With binary-encounter-Bethe (BEB) theory on G0W0 levels//ωB97X-D3(BJ), we obtain for gaseous GeH2MeCl (name: chloro(methyl)germane) (remark: not checked against measurements) an electron-impact ionization rate coefficient (Maxwellian electrons, kT = 2 eV) of 2e-16 m³/s, an electron-impact ionization rate coefficient (Maxwellian electrons, kT = 3 eV) of 2e-15 m³/s, an electron-impact ionization rate coefficient (Maxwellian electrons, kT = 5 eV) of 1.5e-14 m³/s and an electron-impact ionization rate coefficient (Maxwellian electrons, kT = 10 eV) of 7.8e-14 m³/s.
With harmonic transition-state theory on RPBE//rev-vdW-DF2, we obtain for the reaction Cu(P(CH3)3)(Cp)* → Cu(Cp)* + P(CH3)3* on Al-terminated θ-CuAl2(001) precovered with 15.9 Al per nm² (periodic surface cell of 1.83 square nanometres) (remark: an adsorbed state may be short-lived; may be too fast, as any rise to the separated fragments isn't counted) a log10 of the forward rate constant in s⁻¹ (200 °C) of 7.9, a log10 of the forward rate constant in s⁻¹ (300 °C) of 8.8 and a log10 of the forward rate constant in s⁻¹ (400 °C) of 9.4.
With PBEsol ΔSCF on r2SCAN geometries, we obtain for the V_O–V_O complex in rhombohedral perovskite LAO (charge +2, atom: O with 2 Al at 1.83 to 1.93 Å and 4 La at 2.60 to 2.84 Å, 2.6 Å from the defect) (remark: such values missed their lab check) a core-level O 1s binding-energy shift (relative to the perfect crystal) of 0.39 eV.
Calculations on Y on La's site next to interstitial H in hexagonal La2O3 in P-3m1 (charge +1) with r²SCAN (remark: such values missed their lab check, which had only other elements) yield an initial-state La 3d binding-energy shift from the perfect crystal (one atom 3.3 Å from the defect's centre, the lower in value of 2 sorts there) of 0.07 eV, an initial-state La 3d binding-energy shift from the perfect crystal (one atom 3.3 Å from the defect's centre, the higher in value of 2 sorts there) of 0.17 eV, an initial-state La 3d binding-energy shift from the perfect crystal (one atom 3.4 Å from the defect's centre) of 0.13 eV, an initial-state La 3d binding-energy shift from the perfect crystal (one atom 3.5 Å from the defect's centre) of 0.13 eV, an initial-state La 3d binding-energy shift from the perfect crystal (one atom 3.7 Å from the defect's centre) of 0.33 eV and an initial-state La 3d binding-energy shift from the perfect crystal (one atom 4.1 Å from the defect's centre) of 0.17 eV.